Calculated properties

BaScOsO6 [P312], 189Os Mössbauer spectroscopy by r2SCAN → Os isomer shift relative to a ¹⁸⁹Ir source -1.83 mm/s